Simulation summary

We ran r²SCAN+rVV10 on zinc blende Zn0.67Mg0.33O with Li on 4.17% of the cation sites and compensating vacancies on 2.08% of the O sites (stress-free, one quasi-random Zn30Mg16Li2O47 cell) and found that its effective coordination number of Zn is 3.9, its mean bond length around Zn is 1.962 Å, its effective coordination number of Mg is 4.0, its mean bond length around Mg is 1.959 Å, its effective coordination number of Li is 3.5 and its mean bond length around Li is 1.926 Å.
We ran RPBE//rev-vdW-DF2 on the step SiI3CH3* → CH3* + SiI3* on the tetragonal polymorph of MoSi2, (110) facet, Mo/Si-terminated (remark: a much lower path may exist) and found that its activation energy from the adsorbed reactant is 1.79 eV and its transition-state energy relative to the gas-phase reactant is 0.59 eV.